Calculated properties

r²SCAN predicts that TiSiC2 (space group P3m1) (P = 9 GPa) has a volume change of -4.473 %. HSE06 gives ordered CdSe0.5Te0.5 (space group I-42d) (P = 0.5 GPa) a volume change of -1.089 %. HSE06 predicts that AlGa3PAs3 (space group R3m) (P = 2 GPa) has a volume change of -2.445 %. HSE06 gives ScRbO2 (space group P6_3/mmc) (P = 6 GPa) a volume change of -5.010 %. r²SCAN gives ordered In0.25Al0.75P (space group P-4m2) (P = 2 GPa) a volume change of -2.217 %. r²SCAN predicts that 4H-ZnS (P = 2.5 GPa) has a volume change of -2.907 %. r²SCAN gives CaAl2Si2-type Cd2BaAs2 (P = 2 GPa) a volume change of -3.591 %. r²SCAN gives Zn2HgMg2Se5 (space group I-4m2) (P = 2 GPa) a volume change of -3.298 %. r²SCAN predicts that Al2GaP2As (space group P3m1) (P = 0.5 GPa) has a volume change of -0.586 %. r²SCAN predicts that In2AsN (space group P4/mmm) (at 6 GPa) has a volume change of -5.246 %. r²SCAN predicts that Ga3NPSb (space group P3m1) (P = 6 GPa) has a volume change of -6.386 %. r²SCAN predicts that ZnSiN2 (space group R3m) (P = 10 GPa) has a volume change of -4.645 %.